MgHf2TaN4 [#123] by DFT (r2SCAN) => density 11.70 g/cm³, energy above competing phases 87 meV/atom, cohesive energy 6.79 eV/atom, states at Fermi level 0.21 per eV per atom
AcNiIrGa2 [#129] by DFT (LDA) => density 11.45 g/cm³, energy above competing phases 1 meV/atom, states at Fermi level 0.49 per eV per atom
Mg4As2O [#148] by r2SCAN+rVV10 => density 3.09 g/cm³, energy above competing phases 213 meV/atom, cohesive energy 3.53 eV/atom
Pb2PtSn3O12 [#65] by r2SCAN+rVV10 => density 8.60 g/cm³, cohesive energy 4.58 eV/atom
Cu3HfTa3O12 [#148] by DFT (r2SCAN) => density 8.38 g/cm³, energy above competing phases 337 meV/atom, cohesive energy 6.17 eV/atom, states at Fermi level 0.22 per eV per atom
Y2Pt5Ga4 [#58] by DFT (r2SCAN) => density 11.71 g/cm³, energy above competing phases 40 meV/atom, cohesive energy 5.35 eV/atom, states at Fermi level 0.31 per eV per atom
MgCdHf2N4 [#13] by DFT (r2SCAN) => density 9.58 g/cm³, energy above competing phases 95 meV/atom, cohesive energy 5.62 eV/atom
Ni8HfNb15O48 [#1] by r2SCAN+U => density 5.80 g/cm³, energy above competing phases 15 meV/atom